DFT results

Within HSE06, tin-site gallium adjacent to tin-site gallium (Ga_Sn–Ga_Sn) in rutile stannic oxide (charge -1, spin 1/2, about Cs symmetry, nucleus: Sn with 6 O at 2.06 to 2.09 Å, 4.76 Å from the atom with the most spin, mean of 2 alike) (remark: the isotropic part lacks core polarization) is found to have an A(¹¹⁹Sn) principal value (smallest in magnitude) of 9.32 MHz, a principal ¹¹⁹Sn hyperfine coupling constant of intermediate magnitude of 12.1 MHz and a principal ¹¹⁹Sn hyperfine coupling constant of largest magnitude of 12.2 MHz.